Computed values

SnPd5Te2 in I4/mmm was studied in rev-vdW-DF2, where its D(E) averaged from about 0.2 eV below to about 0.2 eV above E_F equals 0.365 states/eV per atom.
Within WC, FeCo2Ga in Fm-3m is found to have a D(E) averaged from about 0.2 eV below to about 0.2 eV above E_F of 0.269 states/eV per atom, a ⟨v_F⟩ of 6.229 10⁵ m/s, a spin polarization near E_F of 60.41 % and a highest spin magnetic moment among all atomic sites of 2.783 Bohr magnetons.
C2H3As in Cmc21 was studied in HSE06+BSE, where its electron–hole binding energy of the lowest direct excitonic state equals 2.173 eV and its optical gap (lowest bright exciton) equals 3.465 eV.
ordered In2.5Al0.5As0.5P3.5 in R3m (-2% (0001) biaxial strain) was studied in PBEsol, where its calculated VBM–CBM gap equals 0.0 eV.
InNiTlF6 in P312 was studied in DD-RSH-CAM, where its calculated VBM–CBM gap equals 7.1 eV.
InCaI3 in R3m was studied in vdW-DF3-opt1, where its cell volume per atom equals 45 A^3/atom.
Within OFR2, Au3PSe4 in Pmn21 is found to have a ΔH_f of 0.0 eV per atom.
TiTaIrNi5 in Pmm2 (-1% biaxial strain in the (010) plane) was studied in mBEEF, where its calculated VBM–CBM gap equals 0.0 eV.